DFT results

At the PET-OMAD-S (machine-learned potential) level, an arsenic substitutional on carbon (site 4 of 4) in C4 Ge1 Si3 [P3m1, No. 156] (1 in 16) shows a substitutional energy of 2.84 eV. According to r²SCAN, the (110) Cd1 Hg1 Te2 surface [Pmc2_1, No. 26] (8.0 Å film) has a VBM depth below vacuum of 5.34 eV. According to optB86b-vdW, the (11-20) layered LiCoO2 surface [R-3m, No. 166] (8.4 Å film) (remark: doubtful: it includes the strain energy of another functional's geometry) has a surface formation energy of 2.52 J/m2. At the PBEsol level, a two-dimensional crystal of Pt1 S2 Se1 Te1 Ti1 shows a nearest-neighbor distance averaged over all atoms of 2.417 Å, a thickness between the outermost atoms of 3.161 Å, a length of lattice vector a of 3.531 Å, a unit-cell parameter b of 5.972 Å, an average bond length from Se to its 3 closest atoms of 2.543 Å and an average bond length from S to its 3 closest atoms of 2.387 Å. At the HSE06@PBE level, Mo1 Se1 Te1 [P-3m1, No. 164] shows a computed lowest direct band-gap energy E_dir of 1.830 eV. According to PBE, Br5 Ca2 Cl1 Cs2 [I4/mmm, No. 139] has a G_H of 11.08 GPa, an E_VRH of 28.12 GPa, a highest Γ-point phonon frequency of the simulation cell of 230.0 cm⁻¹, an isotropic Poisson ratio (VRH) of 0.269, a longitudinal acoustic velocity (polycrystalline average) of 3.181 km/s and a v_t (polycrystal) of 1.789 km/s. At the LDA level, the (110) surface of CoCuAl [F-43m] (3.9 Å film) shows a total magnetic moment per atom of 0.19 μB per atom. At the r²SCAN+D3(BJ) level, a two-dimensional crystal of 2H-PbI2 [P-3m1, No. 164] (1 layer) shows a nearest-neighbor distance averaged over all atoms of 3.246 Å, a thickness between the outermost atoms of 3.765 Å and a length of lattice vector a of 4.581 Å. According to LDA, the (100) facet of naumannite (Ag2Se) (4.5 Å film) has a VBM depth below vacuum of 5.76 eV. According to PET-OMAD-S (machine-learned potential), the (110) NaCl-type RbH surface (8.4 Å film) has a surface formation energy of 0.25 J/m2. At the PBE level, beta-Nb2N [P-31m] shows a near-Fermi-level density of states (DOS, window half-width ≈ 0.4 eV) of 0.431 states/eV per atom. According to SevenNet-0 (machine-learned potential), As3 Ga2 In2 N1 [Fmm2, No. 42] has a volume per atom of 23.1 Å3/atom.